Compound  Space group  Case  Method  Remark  Heat of formation [eV atom⁻¹]  experiment
AgC6  P6/mmm  -  DFT (LDA)  doubtful: it relaxed to a cell whose proportions differ from the given one's by over 8%  0.4  -
CdGa5  P-6m2  -  DFT (LDA)  -  0.1  -
AsGa5InSb5  Pmm2  -  DFT (PBEsol)  -  -0.1  -
AlNbO2Se2  Cmmm  -  DFT (PBEsol)  -  -1.5  -
MgPtAgGa  F-43m  -  MACE-MPA-0 (machine-learned potential)  -  -0.4  -
BaHf3O9Sr2  P-3m1  -  DFT (PBEsol)  doubtful  -3.4  -
B7Er4EuFe2  Cmmm  -  PBE+U  -  0.0  -
AsIn6P5  Cm  -  r2SCAN+D3(BJ)  doubtful: it includes the strain energy of another functional's geometry  -0.4  -
Li2MgO7Sb2  I4/mmm  -  SevenNet-l3i5+D3(BJ) (machine-learned potential)  -  -1.7  -
C3Nb4Ta2  C2/m  C2/m ordering, 50% unlike pairs  DFT (LDA)  doubtful: it includes the strain energy of another functional's geometry  -0.6  -
LiH2N  P-421m  -  PBE+D3(BJ)  -  -0.6  LiH2N (I-4): formation enthalpy = -179.5 kJ/mol (single crystal, 298 K)
hexagonal NiTe  -  -  DFT (LDA)  doubtful: it includes the strain energy of another functional's geometry  -0.2  formation enthalpy = -38 kJ/mol, or -0.197 eV/atom (298 K)